Formula & Case & Theory & Remark & Hirshfeld spin population of Cd, N↑ − N↓ [μ_B] & M$_{tot}$ [μ_B] \\
\hline
single Cd adatom on free-standing graphene containing a reconstructed V2(555-777) divacancy & at its adsorption site & r2SCAN+rVV10 & the spin state depends on the k-mesh & 0.00 & 0.0 \\